Computed values

[r2SCAN] B₂Ca₃Ir₇ [R3̄m, No. 166]: states at the Fermi level = 0.55 per eV per atom
[r2SCAN+rVV10] Na₃Pa₂Te₆Th [P1̄, No. 2]: energy of formation = -1.1 eV/atom
[r2SCAN] LaRh₂Sn [P6₃/mmc, No. 194]: energy of formation = -0.8 eV/atom
[HSE06] CuF₆Fr₂Na [Fm3̄m, No. 225]: calculated least direct gap = 3.80 eV, calculated band gap with spin-orbit coupling = 3.29 eV
[r2SCAN] Fe₆IrNi [Cmmm, No. 65]: nearest neighbours (Fe–Fe) = 2.49 Å, nearest neighbours (Fe–Ni) = 2.49 Å, nearest neighbours (Fe–Ir) = 2.52 Å
[r2SCAN+U] Ca₃Mn₂O₈Sr [P4mm, No. 99]: energy above hull = 14 meV/atom, density = 4.47 g/cm³
[r2SCAN] MnMo₂V₆ [C2/m, No. 12]: net moment = 0.0 μB/atom
[r2SCAN] CrRuV [Amm2, No. 38]: shear modulus = 111 GPa, Young's modulus = 279 GPa, Poisson ratio = 0.25, density = 8.56 g/cm³, hydrostatic bulk modulus = 188 GPa, universal anisotropy index = 0.04